Calculated properties

At the transition-state theory on optB88-vdW//r2SCAN+rVV10 level, bis(ethylbenzene)molybdenum adsorbed on amorphous SiO2 with 4.1 Si-CH3 per nm² (1.45 nm² cell, gas at 10 Pa) (remark: not checked against measurements; one patch of a glass that a learned potential made; the slab may have a lower form) shows a log10 of the equilibrium fractional coverage by the intact molecule, ignoring reactions (250 °C) of -5.7.
At the transition-state theory on rev-vdW-DF2//r2SCAN+rVV10 level, the reaction MoO2(acac)2 → C10H13MoO6* + H* (by C-H scission; MoO2(acac)2 = bis(acetylacetonato)dioxomolybdenum) at a full inhibitor layer of butanethiol (bound by BuSH → C4H9S* + ½ H2; 6.1 per nm²), less one molecule per cell, on bare W(110) (1.48 nm² cell, gas at 10 Pa) (remark: not checked against measurements; an unconfirmed saddle; the reference layer relaxed to a lower form; with estimated vibrations) shows a Arrhenius activation energy of the reaction from the adsorbed state (250 °C) of 1.32 eV, a log10 of the rate constant of the reaction from the adsorbed state in s⁻¹ (250 °C) of -3.9, a log10 of the reverse rate constant in s⁻¹ (250 °C) of 9.1 and a log10 of the reaction probability per collision (250 °C) of -15.8.
According to transition-state theory on r2SCAN+rVV10, the reaction C4H9S* → C4H8 + S* + H* at a full inhibitor layer of butanethiol (bound by BuSH + F* → C4H9S* + HF; 4.2 per nm²) on amorphous HfO2 slab terminated by 6.7 F per nm² (1.19 nm² surface unit cell) (remark: this method missed its lab check on layers' densities and losses; one patch of a glass that a learned potential made; the loss may only thin the layer; the slab has a lower form) has a log10 of the net rate per site in s⁻¹, ignoring competing reactions (150 °C) of -12.7, a log10 of the net rate per site in s⁻¹, ignoring competing reactions (250 °C) of -7.7, a log10 of the net rate per site in s⁻¹, ignoring competing reactions (350 °C) of -4.4 and a log10 of the net rate per site in s⁻¹, ignoring competing reactions (450 °C) of -1.9.
At the transition-state theory on optB88-vdW//r2SCAN+rVV10 level, the reaction [C6H5N]* + Hf(NMe2)4 → NMe2* + [C6H5N]Hf(NMe2)3 (Hf(NMe2)4 = tetrakis(dimethylamido)hafnium) at a full inhibitor layer of aniline (bound by aniline → C6H6N* + ½ H2; 4.0 per nm²), less one molecule per cell, on Ru(0001), with a quarter layer of O in hcp hollows (2×2) (1.76 nm² cell, gas at 10 Pa) (remark: not checked against measurements; the top may be a constrained point on the way into the layer; what leaves is a radical; with estimated vibrations) shows a log10 of the net rate per site in s⁻¹, ignoring competing reactions (150 °C) of -21.4, a log10 of the net rate per site in s⁻¹, ignoring competing reactions (250 °C) of -18.3 and a log10 of the net rate per site in s⁻¹, ignoring competing reactions (350 °C) of -16.2.
According to r2SCAN+rVV10, the reaction O-H* + MoO2Cl2 → O-MoO2Cl* + HCl at a full inhibitor layer of (dimethylamino)dimethyl(3,3,3-trifluoropropyl)silane (bound by SiMe2(C2H4CF3)(NMe2) + H* → SiC5H10F3* + C2H7N; 1.8 per nm²) on amorphous Al2O3 with 7.2 OH/nm² (1.11 nm² surface unit cell) (remark: not checked against measurements; from a constrained structure, not a true saddle; one patch of a glass that a learned potential made; the slab has a lower form) has a transition-state energy (relative to the separated reactants) of 0.36 eV and an activation barrier (from the adsorbed state) of 0.81 eV.
At the transition-state theory on r2SCAN+rVV10 level, the reaction [C6H5N]H* + AlHMe2 → [C6H5N]AlHMe* + CH4 (AlHMe2 = hydridodimethylaluminium) at a full inhibitor layer of aniline (bound by aniline → C6H6N* + ½ H2; 4.5 per nm²) on bare TiN(100) (1.78 nm² cell, gas at 10 Pa) (remark: not checked against measurements; from a constrained structure, not a true saddle; the top may be a constrained point on the way into the layer; with estimated vibrations) shows a log10 of the net rate per site in s⁻¹, ignoring competing reactions (150 °C) of -7.4, a log10 of the net rate per site in s⁻¹, ignoring competing reactions (250 °C) of -6.4 and a log10 of the net rate per site in s⁻¹, ignoring competing reactions (350 °C) of -5.7.
At the optB88-vdW//r2SCAN+rVV10 level, the reaction Ru(tmm)(CO)3 → Ru(tmm)(CO)2* + CO* (Ru(tmm)(CO)3 = tricarbonyl(trimethylenemethane)ruthenium) at a full inhibitor layer of (dimethylamino)trimethylsilane (bound by SiMe3(NMe2) → SiC5H14N* + H*; 2.7 per nm²), less one molecule per cell, on bare CoSi2(111), ending in a Si-Co-Si trilayer (1.10 nm² cell) (remark: not checked against measurements) shows a reaction energy (from the separated reactants to the adsorbed products) of -1.52 eV.
According to rev-vdW-DF2//r2SCAN+rVV10, the reaction O-H* + Mo(NMe2)4 → O-Mo(NMe2)3* + HNMe2 (Mo(NMe2)4 = tetrakis(dimethylamido)molybdenum) on OH-terminated disordered RuO2 layer on Ru(0001) at 3.8 OH/nm², modelling native ruthenium oxide (1.57 nm² surface unit cell) (remark: r2SCAN+rVV10 missed its lab check on barriers; a lower path may exist; its electronic state is in doubt; one patch of a glass that a learned potential made) has a transition-state energy (relative to the separated reactants) of -3.28 eV.
At the rev-vdW-DF2//r2SCAN+rVV10 level, the reaction [C4H11O3Si]H* + HfCp(NMe2)3 → [C4H11O3Si]Hf(C5H5)(NMe2)2* + HNMe2 (HfCp(NMe2)3 = (cyclopentadienyl)tris(dimethylamido)hafnium) at a full inhibitor layer of butyltrihydroxysilane (bound by Si(nBu)(OH)3 → SiC4H11O3* + ½ H2; 5.4 per nm²), less one molecule per cell, on clean (111) facet of Cu (1.48 nm² surface unit cell) (remark: not checked against measurements; from a constrained structure, not a true saddle; the reference layer relaxed to a lower form) shows a transition-state energy (relative to the separated reactants) of 2.43 eV and an activation barrier (from the adsorbed state) of 2.93 eV.
At the transition-state theory on optB88-vdW//r2SCAN+rVV10 level, the reaction MoF6 → MoF4* + F* + F* at a full inhibitor layer of butylphosphonic acid (bound by BuPO3H2 → PC4H10O3* + ½ H2; 5.9 per nm²), less one molecule per cell, on clean (110) facet of Mo (in-plane cell area 1.54 nm², pressure of the gas 10 Pa) (remark: not checked against measurements; each molecule is taken to wait as the bound ion; from a constrained structure, not a true saddle; its electronic state is in doubt; other bonds change too; the adsorbed precursor is ionized, so this holds only at about one per cell; the final products' energy is unknown; the reference layer relaxed to a lower form; the top may be a constrained point on the way into the layer; with estimated vibrations) shows a log10 of the net rate per site in s⁻¹, ignoring competing reactions (250 °C) of -19.0, a log10 of the net rate per site in s⁻¹, ignoring competing reactions (400 °C) of -12.0 and a log10 of the net rate per site in s⁻¹, ignoring competing reactions (550 °C) of -7.7.
At the rev-vdW-DF2//r2SCAN+rVV10 level, the reaction Si3H8 → SiH(SiH3)2* + H* (opening one of the surface's Si-Ge bonds) on (2×1)-reconstructed Si0.5Ge0.5(100) with each dimer atom capped by one H (1.22 nm² surface unit cell) (remark: r2SCAN+rVV10 missed its lab check on barriers; one random arrangement of the alloy) shows an activation barrier (from the adsorbed state) of 1.87 eV and a transition-state energy (relative to the separated reactants) of 1.42 eV.
At the rev-vdW-DF2//r2SCAN+rVV10 level, the reaction Ru(EtCp)* + H2 → RuH* + EtCpH on amorphous Si3N4 with 4.3 NH2 and 4.3 NH per nm², carrying the product of N-H* + Ru(EtCp)(NC4H4) → N-Ru(EtCp)* + pyrrole (1.16 nm² surface unit cell) (remark: not checked against measurements; a lower path may exist; its edge-sharing tetrahedra may be unusually reactive; one patch of a glass that a learned potential made; the precursor's own reaction is doubtful; the saddle covers only part of the step; the slab has a lower form) shows an activation barrier (from the adsorbed state) of 0.84 eV and a transition-state energy (relative to the separated reactants) of 0.73 eV.
At the transition-state theory on rev-vdW-DF2//r2SCAN+rVV10 level, bis(ethylbenzene)molybdenum adsorbed on wz-CoO(0001) with 5.7 bridging OH nm⁻², as a model of the native oxide on cobalt (1.40 nm² surface unit cell) (remark: not checked against measurements; this method nearly closes the oxide's gap) shows a Arrhenius activation energy of molecular desorption (250 °C) of 0.79 eV, a log10 of the rate constant of molecular desorption in s⁻¹ (150 °C) of 8.9, a log10 of the rate constant of molecular desorption in s⁻¹ (250 °C) of 10.7, a log10 of the rate constant of molecular desorption in s⁻¹ (350 °C) of 12.0 and a log10 of the rate constant of molecular desorption in s⁻¹ (450 °C) of 12.8.